When MoCl5 adsorbed on a full inhibitor layer of 1,3-dimethylimidazol-2-ylidene (bound by IMe → C5H7N2* + ½ H2; 3.4 per nm²), less one molecule per cell, on clean TiN(100) (supercell area 1.78 nm², p$_{gas}$ = 10 Pa) is calculated with transition-state theory on rev-vdW-DF2//r2SCAN+rVV10 (remark: not checked against measurements; its electronic state is in doubt; with estimated vibrations), the log10 of the equilibrium fractional coverage of the molecular (non-dissociated) precursor state at 400 °C, ignoring its reactions is 0.0.

When a free-standing (101) film of 5 cation layers cut from polar orthorhombic (Pca21) ZrO2 (polar axis c, bare, faces named by its polarization as cut) is calculated with r2SCAN+rVV10 (remark: not checked against measurements; the film left that phase as it relaxed, and what it became depends on the search), the avg. cation Bader charge, cation layer no. 1 from positive polar face is 2.60 e, the avg. cation Bader charge, cation layer no. 2 from positive polar face is 2.66 e, the avg. cation Bader charge, cation layer no. 3 from positive polar face is 2.67 e, the avg. cation Bader charge, cation layer no. 4 from positive polar face is 2.66 e and the avg. cation Bader charge, cation layer no. 5 from positive polar face is 2.60 e.

We ran CCSD(T)//ωB97X-D3(BJ) on the polar dissociation of an isolated SbCl$_2$Br molecule to SbCl$_2$⁺ and Br⁻ by electron impact (remark: not checked against measurements) and found that its thermochemical threshold E$_{th}$(0 K) is 7.79 eV.

We ran RPBE ΔSCF on r2SCAN+rVV10 geometries on a surface Ti atom (bonded to 8 Si, and to Cl and Mo of the adsorbate; level with the adsorbate-free surface's top heavy atom) beside intact adsorbed MoO2Cl2 on clean C54 TiSi$_2$(001) surface (surface concentration Γ = 0.64 nm⁻²) (remark: its lab check passed, but had no case like this; the thin slab distorts; the surface is metastable, as it has a lower form; partly dissociated, with a bond stretched by over 18%; its calibration, in a metal, may not carry over; at best metastable, as a reacted form is lower) and found that its binding energy E$_b$ of the titanium 2p3/2 level with respect to the Fermi energy after calibration to one experimental line is 453.97 eV.

We ran PBE0-D3(BJ) on gaseous [Zr(NCO)4]2 and found that its d$_{min}$(Zr-N), central atom to ligand is 2.008 Å, its maximum centre–ligand Zr–N bond distance is 2.260 Å, its intrinsic atomic orbital charge on the central Zr is 1.59 e, its net Bader charge on the Zr center is 2.62 e and its central atom–central atom distance is 3.661 Å.

When the InH$_3$⁻ + C$_2$H$_4$⁺ ion-pair channel of gas-phase InH$_3$(C$_2$H$_4$) under electron impact is calculated with ωB97M-V//ωB97X-D3(BJ) (remark: not checked against measurements), the thermochemical threshold E$_{th}$(0 K) is 10.05 eV.

When wurtzite AlN doped with 33.3% Lu on the cation sites ((0001) growth plane, +3% biaxial strain, disorder represented by a single quasi-random Al$_{32}$Lu$_{16}$N$_{48}$ supercell) is calculated with DFT (r2SCAN) (remark: not checked against measurements), the open-circuit LA velocity along c, v$_L$^D is 6.44 km s⁻¹.

We ran a collision-limit estimate on CCSD(T)//PBE0-D3(BJ) on the gas-phase reaction BMe2(SMe) → BMe2 + SMe (remark: not checked against measurements) and found that its maximum possible log10 k∞ at 200 °C, k∞ in s⁻¹ is -29.8, its maximum possible log10 k∞ at 300 °C, k∞ in s⁻¹ is -21.3 and its maximum possible log10 k∞ at 400 °C, k∞ in s⁻¹ is -15.3.

When an O atom (bonded to 3 In at 2.13 to 2.21 Å) in amorphous 4:1:1 indium-gallium-zinc oxide (pristine, quenched model 1) is calculated with r2SCAN with semicore states (remark: such values missed their lab check; a learned potential made the glass), the nuclear quadrupole coupling constant C_Q of ¹⁷O is 3.45 MHz.

We ran HSE06 (relaxed in HSE06) on substitutional N at the O site in amorphous InGaZnO$_4$ (at an O site originally bonded to Ga at 1.92 Å, Zn at 2.00 Å, Ga at 2.11 Å, In at 2.25 Å) (remark: a learned potential made the glass; not checked against measurements, and a related check on crystals missed; one site in one model) and found that its O vacancy filling energy relative to ½N$_2$ (q = 0 empty, q = -1 filled, E$_F$ at the CBM, negative if exothermic) is -0.49 eV and its O vacancy filling energy relative to ½N$_2$ (q = +2 empty, q = -1 filled, E$_F$ at the CBM, negative if exothermic) is -0.18 eV.

We ran ωB97X-D3(BJ) on gaseous PO2Cl (name: chlorodioxophosphorus) and found that its center-to-ligand P-O separation is 1.449 Å, its P–Cl separation is 1.973 Å, its Cl–P–O angle is 113 ° and its oxygen–phosphorus–oxygen angle is 134 °.

We ran r2SCAN+rVV10//rev-vdW-DF2 on the Al(CH$_3$)Cl* fragmentation step giving AlCl* + CH$_3$* on an IrAl(110) slab with an Al/Ir mixed termination (remark: this method puts whole depositions too far uphill) and found that its Δ$_r$E for separately adsorbed species is -0.19 eV.

When the reaction Ir(CH$_2$CHCH$_2$)$_2$(CH$_2$CCH$_2$)* → Ir(CH$_2$CHCH$_2$)$_2$* + CH$_2$CCH$_2$* on Si-terminated IrSi(011) (axes b < a < c) is calculated with r2SCAN+rVV10//rev-vdW-DF2 (remark: this method puts whole depositions too far uphill), the Δ$_r$E for separately adsorbed species is -0.09 eV.

When an O atom (bonded to 1 In and 2 Ga at 1.82 to 2.12 Å) in amorphous 1:3:2 indium-gallium-zinc oxide (pristine, quenched model 1) is calculated with DFT (r2SCAN) (remark: such values missed their lab check; a learned potential made the glass), the nuclear quadrupole coupling constant C_Q of ¹⁷O is 4.35 MHz and the quadrupolar asymmetry parameter η$_Q$ is 0.18.

We ran DFT (PBEsol) on Zr-doped anatase TiO$_2$ (6 Zr replacing Ti per 8 f.u.) (one special quasirandom structure, stress-free, space group P$\bar{1}$) (remark: not checked against measurements) and found that its calculated E$_g$ is 2.84 eV.

When an O atom (bonded to 3 In and 1 Zn; 2.93 Å from the defect) at interstitial H (charge -1; as H on metal; nearest metals In at 1.8 Å, In at 2.0 Å, Zn at 3.0 Å, Zn at 3.0 Å and Zn at 3.2 Å) in amorphous 1:1:4 indium-gallium-zinc oxide is calculated with LAK on r2SCAN geometries (remark: such values missed their lab check; a learned potential made the glass; usually not the lowest form at this charge; includes a lasting rearrangement of the glass), the nuclear quadrupole coupling constant C_Q of ¹⁷O is -2.81 MHz.